DFT results

When ScMo2Al4 in I4/mmm is calculated with WC, the DOS near E_F (about ±0.4 eV) is 0.499 states/eV per atom.

When CeNiSi4 in Cmcm is calculated with DFT-PBEsol (remark: doubtful: the average over energy may be far from the value at the Fermi level itself, and can even change the other way), the DOS near E_F (about ±0.4 eV) is 0.690 states/eV per atom.

We ran optB88-vdW on Sr3Cu2Ga7 in C2/m and found that its DOS near E_F (about ±0.4 eV) is 0.401 states/eV per atom.

We ran HSEsol on Zn12In in C2/m and found that its DOS near E_F (about ±0.4 eV) is 0.293 states/eV per atom.